Computed values

isolated slab with 5 metal-atom layers built from bulk ferroelectric Pca21 Hf$_{0.5}$Zr$_{0.5}$O$_2$ in the (111) orientation, polar axis c, Hf and Zr in alternate planes, with 1 × (O replaced by N on the positive face and H⁺ added on the negative face) per 45 Å² cell | PBEsol on r2SCAN+rVV10 geometries (remark: not checked against measurements) | energy change from the bare film (per pair of charges put on the faces, taking up NH3 and giving off H2O, negative if favorable) 0.439 eV
vacuum-separated HfO$_2$ (101) slab containing 5 cation planes and constructed from the tetragonal structure (space group P42/nmc), indexed with a = 3.6 Å, b = 3.6 Å, c = 5.2 Å, 1 × (3 O → 2 N) per face per 45 Å² cell | PBEsol on r2SCAN+rVV10 geometries (remark: not checked against measurements; the bare film is only metastable; it may have no barrier to the lower form; only metastable) | energy change from the bare film (per 3 O replaced by 2 N, taking up NH3 and giving off H2O, negative if favorable) 4.600 eV
isolated slab with 6 metal-atom layers built from bulk ferroelectric Pca21 ZrO$_2$ in the (001) orientation, c is the polar axis, 1 O per 27 Å² exchanged for F on each surface (2 F per O), faces assigned from the as-cleaved polarization | LDA on r2SCAN+rVV10 geometries (remark: not checked against measurements; the film left that phase as it relaxed, and what it became depends on the search; rough, as the bare film leaves this phase) | energy change from the bare film (per O replaced by 2 F, taking up HF and giving off H2O, negative if favorable) -2.996 eV